Calculated properties

ZrNbSn2S8 (space group Pm), Ga-for-Sn substitution (Ga_Sn) (site 2 of 2), 1 of 8 replaced / r2SCAN+D3(BJ)+SOC / N(E) within ~0.4 eV of EF 0.188 states/eV per atom
Sc6Ag5AuAl6 (space group P3) / r2SCAN / N(E) within ~0.4 eV of EF 0.413 states/eV per atom / ΔH_mix relative to ScAuAl (P-62c) and ScAgAl (P-62c) -3.197 meV/atom
Hf2PdSi2 (space group P4/mbm), Zr-for-Hf substitution (Zr_Hf), 1 of 12 replaced / r2SCAN / N(E) within ~0.4 eV of EF 0.313 states/eV per atom
HfNi6Si4 (space group P-6m2), neutral antisite Ni on the Si sublattice (Ni_Si) (9-fold site), simulation box of 33 atoms / PBEsol (remark: doubtful: the average over energy may be far from the value at the Fermi level itself, and can even change the other way) / N(E) within ~0.4 eV of EF 0.640 states/eV per atom
Co3Cu (space group P-6m2), Pd-for-Cu substitution (Pd_Cu), x_Pd = 25% / HSE06 (remark: doubtful: the cell isn't fully relaxed) / N(E) within ~0.4 eV of EF 0.352 states/eV per atom / near-EF spin polarization -34.73 % / total spin moment ms of the cell 23.6 Bohr magnetons / largest single-site spin moment (m_max) 2.207 Bohr magnetons
Ti4O5 (space group I4/m), Ta-for-Ti substitution (Ta_Ti), x_Ta = 25% / r2SCAN / N(E) within ~0.4 eV of EF 0.396 states/eV per atom
Ag4In19Pb (space group Cm) / SOGGA11 / N(E) within ~0.4 eV of EF 0.426 states/eV per atom
YRh2NiB (space group P2/m), Ag-for-Ni substitution (Ag_Ni), 1 of 6 replaced / PBEsol / N(E) within ~0.4 eV of EF 0.299 states/eV per atom
Ag9Ga2Sn16 (space group I4mm), mid pair / PBEsol / N(E) within ~0.4 eV of EF 0.399 states/eV per atom
Ta6W5Al (space group C2/m), Cr-for-W substitution (Cr_W) (site 3 of 3), 1 of 10 replaced / MS0 / N(E) within ~0.4 eV of EF 0.656 states/eV per atom
HfTi3N4 (space group I4/mmm), B-for-N substitution (B_N) (next to 1 Hf and 5 Ti), 1 of 16 replaced / OFR2 / N(E) within ~0.4 eV of EF 0.401 states/eV per atom
ScPdSi (space group Pnma), Ge-for-Si substitution (Ge_Si), 1 of 8 replaced / PBEsol / N(E) within ~0.4 eV of EF 0.633 states/eV per atom
La2Y3ScTe6 (space group P-1), neutral native La interstitial (La_i), simulation box of 36 atoms / LDA / N(E) within ~0.4 eV of EF 0.678 states/eV per atom
BaCu2Al3 (space group P6/mmm) / PBEsol / N(E) within ~0.4 eV of EF 0.377 states/eV per atom
Ir / PBEsol / N(E) within ~0.4 eV of EF 0.887 states/eV per atom
TaCoNiSi3 (space group R3m) / LDA / N(E) within ~0.4 eV of EF 0.261 states/eV per atom
Nb2WMoS8 (space group Pm), Sb-for-Nb substitution (Sb_Nb) (site 1 of 2), 1 of 4 replaced / r2SCAN+D3(BJ) / N(E) within ~0.4 eV of EF 0.338 states/eV per atom
SrMgCu2Si2 (space group P-3m1) / r2SCAN-L / N(E) within ~0.4 eV of EF 0.408 states/eV per atom
Au7Bi (space group Fm-3m) / vdW-DF2 / N(E) within ~0.4 eV of EF 0.316 states/eV per atom
Ti6GaSi (space group P-6m2), Al-for-Si substitution (Al_Si), 1 of 6 replaced / LDA / N(E) within ~0.4 eV of EF 1.018 states/eV per atom
Cu6BiAsS8 (space group F-43m) / SCAN / N(E) within ~0.4 eV of EF 0.486 states/eV per atom
Sc10In3Sb3 (space group P-62m), neutral In vacancy defect (Vac_In), simulation box of 32 atoms / HSE06 / N(E) within ~0.4 eV of EF 0.570 states/eV per atom
Pd8In2Bi (space group Cmmm), Sn-for-In substitution (Sn_In), 1 of 6 replaced / HISS / N(E) within ~0.4 eV of EF 0.186 states/eV per atom
VGa2Al8 (space group P-1) / r2SCAN / N(E) within ~0.4 eV of EF 0.397 states/eV per atom